Calculated properties

With r²SCAN, we obtain for a primary knock-on oxygen atom in magnesium monoxide (Fm-3m, No. 225) (bonded to 6 Mg, 184-atom cell at 0 K, kicked along [0.63 1 -0.58], 40° from pointing at a bonded neighbour, on a line that passes 0.9 Å from the Mg atom 3.5 Å ahead, one trajectory after a recoil of 81 eV) (remark: not checked against measurements) a stored energy E_stored of the displacement damage after structural relaxation of 10.10 eV.